## amorphous form of Ga2O3, Ga atom (bonded to 4 O; 3.41 Å from the defect) at interstitial H (charge +1; as a hydroxyl; nearest metals Ga at 2.4 Å, Ga at 2.6 Å, Ga at 2.6 Å, Ga at 3.1 Å and Ga at 3.4 Å)
HSE06 on r2SCAN geometries results
remark: such values missed their lab check; a learned potential made the glass; includes a lasting rearrangement of the glass
⁷¹Ga quadrupole coupling C_Q (eQV_zz/h): 24.9 MHz

## low-density amorphous InGaZnO4 (5.53 g/cm³), Ga atom (bonded to 4 O; 2.57 Å from the defect) at an O vacancy holding one H (charge -1; as H on metal; the missing O was bonded to 1 In and 2 Ga; nearest metals Ga at 1.6 Å, In at 2.3 Å, Ga at 2.6 Å, Zn at 3.5 Å and Ga at 3.5 Å)
LAK on r2SCAN geometries results
remark: such values missed their lab check; a learned potential made the glass; metals trap two of the electrons, and in HSE06 such forms are almost never as stable as charge +1; includes a lasting rearrangement of the glass; the sign means little, as η is near 1
⁷¹Ga quadrupole coupling C_Q (eQV_zz/h): -17.3 MHz

## amorphous In-Ga-Zn oxide (In:Ga:Zn = 2:1:1), Ga atom (bonded to 4 O at 1.82 to 1.86 Å), defect-free, quenched sample 5
DFT (r2SCAN) results
remark: such values missed their lab check; a learned potential made the glass
⁷¹Ga quadrupole coupling C_Q (eQV_zz/h): 18.9 MHz
η (EFG): 0.75

## amorphous indium gallium zinc oxide with an atomic ratio of In:Ga:Zn = 1:1:4, Ga atom (bonded to 4 O; 3.16 Å from the defect) at an O vacancy holding one H (charge +1; as H on metal; the missing O was bonded to 2 Ga and 1 Zn; nearest metals Zn at 1.9 Å, Ga at 1.9 Å, Ga at 1.9 Å, Ga at 3.2 Å and Ga at 3.4 Å)
HSE06 on r2SCAN geometries results
remark: such values missed their lab check; a learned potential made the glass
⁷¹Ga quadrupole coupling C_Q (eQV_zz/h): -8.4 MHz

## amorphous oxide of In and Ga in the atomic ratio 1:1, Ga atom (bonded to 4 O; 3.45 Å from the defect) at interstitial H (charge +1; as a hydroxyl; nearest metals In at 2.6 Å, In at 2.7 Å, Ga at 2.8 Å, In at 2.8 Å and Ga at 2.9 Å)
DFT (r2SCAN) results
remark: such values missed their lab check; a learned potential made the glass
⁷¹Ga quadrupole coupling C_Q (eQV_zz/h): -6.8 MHz
η (EFG): 0.83

## amorphous indium gallium zinc oxide with an atomic ratio of In:Ga:Zn = 2:2:1, Ga atom (bonded to 4 O; 3.48 Å from the defect) at interstitial H (charge -1; as H on metal; nearest metals Ga at 1.6 Å, In at 2.7 Å, Zn at 2.8 Å, In at 3.1 Å and Ga at 3.5 Å)
DFT (r2SCAN) results
remark: such values missed their lab check; a learned potential made the glass; usually not the lowest form at this charge; includes a lasting rearrangement of the glass
⁷¹Ga quadrupole coupling C_Q (eQV_zz/h): 21.3 MHz
η (EFG): 0.57

## amorphous oxide of Ga and Zn in the atomic ratio 5:1, Ga atom (neighbours O at 1.82, 1.83, 1.88 and 2.03 Å; nearest metal Ga at 2.73 Å; 1.92 Å from the defect) at an O vacancy (charge +2; the missing O was bonded to 3 Ga and 1 Zn; nearest metals Ga at 1.9 Å, Zn at 2.4 Å, Ga at 2.4 Å, Ga at 2.5 Å and Ga at 3.2 Å)
HSE06 on r2SCAN geometries results
remark: such values missed their lab check; a learned potential made the glass
⁷¹Ga quadrupole coupling C_Q (eQV_zz/h): 42.5 MHz
η (EFG): 0.26

## amorphous indium gallium zinc oxide with an atomic ratio of In:Ga:Zn = 1:2:1, Ga atom (bonded to 4 O at 1.84 to 1.90 Å), quenched sample no. 3, free of defects
r2SCAN with semicore states results
remark: such values missed their lab check; a learned potential made the glass
⁷¹Ga quadrupole coupling C_Q (eQV_zz/h): 20.5 MHz